Simulation summary

When InFeNP [Pmm2] (-1.5% biaxial strain in the (001) plane) is calculated with DFT-PBEsol, the density of states N(E) averaged over approximately EF ± 0.2 eV is 0.469 states/eV per atom, the total energy per atom referenced to zero strain is 5.045 meV/atom and the avg. in-plane stress (+ = tension) is -3.704 GPa.
We ran RPBE on L11 silver antimony telluride and found that its density of states N(E) averaged over approximately EF ± 0.2 eV is 0.268 states/eV per atom and its Fermi-surface average of vF is 6.892 10⁵ m/s.
When Ge2SbGaTe5 [P3m1] is calculated with DFT (LDA), the density of states N(E) averaged over approximately EF ± 0.2 eV is 0.286 states/eV per atom.
When RuZrBa2O6 [P4/mmm] is calculated with DFT (r2SCAN), the density of states N(E) averaged over approximately EF ± 0.2 eV is 0.206 states/eV per atom, the spin polarization near the Fermi level is -82.71 % and the highest spin magnetic moment among all atomic sites is 1.538 μB.
When yttrium monobromide [P-3m1] is calculated with vdW-DF-cx, the density of states N(E) averaged over approximately EF ± 0.2 eV is 1.322 states/eV per atom and the Fermi-surface average of vF is 2.089 10⁵ m/s.
We ran DFT-PBEsol on Fe2BiRuO6 [R3] (remark: doubtful) and found that its density of states N(E) averaged over approximately EF ± 0.2 eV is 0.537 states/eV per atom, its spin polarization near the Fermi level is -81.03 % and its highest spin magnetic moment among all atomic sites is 3.551 μB.
We ran PBE+rVV10L on Sc2AgNaTe2Se2 [P4/mmm] (strained +5.4% in shear between [110] and [001]) and found that its density of states N(E) averaged over approximately EF ± 0.2 eV is 0.265 states/eV per atom, its total energy per atom referenced to zero strain is 4.106 meV/atom and its shear component of the stress tensor is 1.020 GPa.
When Ni4SiGe3 [Pm] (-2.4% biaxial strain in the (100) plane, other dimensions held) is calculated with SCAN, the density of states N(E) averaged over approximately EF ± 0.2 eV is 0.242 states/eV per atom.
When a 2D sheet of MoNbS4 (εyy = +3%, other strain components zero, y in-plane and ⊥ shortest lattice vector) is calculated with PW91, the density of states N(E) averaged over approximately EF ± 0.2 eV is 0.478 states/eV per atom, the total energy per atom referenced to zero strain is 9.290 meV/atom and the 2D uniaxial stress σ (positive in tension) is 3.223 N/m.
When TaScMg2 [Pmm2] ((001) in-plane biaxial strain of +1.6%) is calculated with DFT-PBEsol, the density of states N(E) averaged over approximately EF ± 0.2 eV is 0.918 states/eV per atom, the total energy per atom referenced to zero strain is 2.872 meV/atom and the avg. in-plane stress (+ = tension) is 1.759 GPa.
When MnAl [Pm-3m] (on the lattice of MnRh) is calculated with DFT-PBE, the density of states N(E) averaged over approximately EF ± 0.2 eV is 0.994 states/eV per atom, the Fermi-surface average of vF is 2.648 10⁵ m/s, the spin polarization near the Fermi level is -80.31 % and the highest spin magnetic moment among all atomic sites is 1.887 μB. As measured, unstrained MnAl (τ, P4/mmm) has an ordered moment of 1.94 μB (for Mn).
When WAs [I41md] (on the lattice of TaAs) is calculated with DFT-PBEsol, the density of states N(E) averaged over approximately EF ± 0.2 eV is 0.685 states/eV per atom, the Fermi-surface average of vF is 3.815 10⁵ m/s, the modulus of rigidity (Hill average) is 72.55 GPa, the aggregate Young's modulus Y (VRH) is 189.6 GPa, the single-crystal elastic constant C11 is 251.3 GPa and the single-crystal elastic constant C12 is 143.9 GPa.
We ran DFT (LDA) on PtCoO2 [R-3m] (remark: doubtful) and found that its density of states N(E) averaged over approximately EF ± 0.2 eV is 0.157 states/eV per atom and its Fermi-surface average of vF is 6.621 10⁵ m/s.
We ran SCAN on NbTiCN [R3m] and found that its density of states N(E) averaged over approximately EF ± 0.2 eV is 0.336 states/eV per atom and its Fermi-surface average of vF is 6.444 10⁵ m/s.
We ran DFT-PBE on Mo2TiTa [Cmm2] and found that its density of states N(E) averaged over approximately EF ± 0.2 eV is 1.088 states/eV per atom and its Fermi-surface average of vF is 3.691 10⁵ m/s.
When AlInNSb [R3m] ([1-100] axis strained uniaxially by -1.5%) is calculated with DFT-PBEsol, the density of states N(E) averaged over approximately EF ± 0.2 eV is 0.246 states/eV per atom.